Computed values

We ran DFT (PBEsol) on a neutral Ni-on-Sb antisite in trigonal Zr3Ti3NiSb2 in P31m, trigonal (27-atom cell) and found that its mean density of states in a window of roughly ±0.4 eV centred on E_F is 1.125 states/eV per atom.
We ran PET-MAD-S 1.6 (machine-learned potential) on monoclinic V4AgAuS8 in Cm, monoclinic and found that its formation enthalpy is -0.93 eV atom⁻¹.
We ran DFT (r2SCAN) on Fe replacing Cu in orthorhombic CoAg2Cu in Pmm2, orthorhombic (1 in 8) (remark: doubtful: the cells may be in different spin or electronic states, so their differences needn't come from the stated change) and found that its unit-cell parameter a is 2.733 Å, its unit cell dimension b is 4.461 Å, its c is 4.824 Å, its mean dopant–neighbour distance over the 12 closest atoms is 2.730 Å and its ΔV_atom/V_atom is 1.003 %.
We ran WC on the (010) facet of orthorhombic Ti3Ge in Cmcm, orthorhombic (9.1 Å film) and found that its work function Φ is 4.50 eV.
When Ge replacing Al (8-fold site) in tetragonal MnIr2Al3 in P4/mmm, tetragonal (1 in 12) is calculated with r2SCAN+rVV10, the mean density of states in a window of roughly ±0.4 eV centred on E_F is 0.269 states/eV per atom, the spin polarisation near the Fermi level is -24.22 %, the net spin magnetization integrated over the cell is 10.99 μ_B and the max. atomic spin moment m_s is 3.038 μ_B.
When the (100) facet of tetragonal TiVW in P4/nmm, tetragonal (7.7 Å film) is calculated with hybrid DFT (HSE06), the work function Φ is 3.63 eV.
We ran DFT (r2SCAN) on the (110) facet of tetragonal Ti2TaFe in P4/mmm, tetragonal (8.4 Å film) and found that its mean density of states in a window of roughly ±0.2 eV centred on E_F is 0.888 states/eV per atom.
When orthorhombic Au13Cu3 in Amm2, orthorhombic is calculated with hybrid DFT (HSE06), the mean density of states in a window of roughly ±0.4 eV centred on E_F is 0.221 states/eV per atom.
We ran DFT (PBEsol) on trigonal CrMoCN in P-3m1, trigonal and found that its mean density of states in a window of roughly ±0.2 eV centred on E_F is 0.388 states/eV per atom, its G_Hill is 264.1 GPa, its isotropic Young's modulus in the Voigt–Reuss–Hill (VRH) scheme is 640.8 GPa, its c11 is 653.8 GPa, its c12 is 182.6 GPa and its c13 is 211.7 GPa.
When the (010) facet of monoclinic Na3SbCo2O6 in C2/m, monoclinic (4.5 Å film) is calculated with HISS (remark: doubtful: the result may owe much to the strain of another method's geometry), the ionisation energy is 5.81 eV.
When a neutral Zr interstitial in Hf2ZrRh in P4/mmm (32-atom cell, from the pure elements) is calculated with r2SCAN+SOC (remark: doubtful: it includes the strain energy of another functional's geometry), the E_form is 3.73 eV.
When tetragonal FePtCu2 in P4mm, tetragonal is calculated with DFT (r2SCAN), the net magnetization is 0.81 μB/atom.
When Ta substituting for Au (next to 10 Au and 2 Sn) in Au5Sn in R32 (1 in 20) is calculated with vdW-DF-cx, the mean density of states in a window of roughly ±0.4 eV centred on E_F is 0.354 states/eV per atom.
We ran hybrid DFT (HSE06) on the (11-20) facet of hexagonal Nb2CN in P63/mmc, hexagonal (4.7 Å film) (remark: doubtful: it includes the strain energy of another functional's geometry) and found that its specific surface energy is 2.65 J/m^2.
We ran r2SCAN+D3(BJ)-ATM on a neutral Cd-on-Zn antisite in orthorhombic CdZn2STe2 in C222, orthorhombic (24-atom cell, from the pure elements) and found that its E_form is -0.07 eV.
We ran DFT (PBEsol) on a neutral Ta monovacancy in rhombohedral Ta3W in R-3m, rhombohedral (32-atom cell) and found that its mean density of states in a window of roughly ±0.4 eV centred on E_F is 1.018 states/eV per atom.